Q: What does PBE+D3 give for Zn6TeS2Se3 (space group C2)?
A: The atomic volume is 22.6 Å³/atom.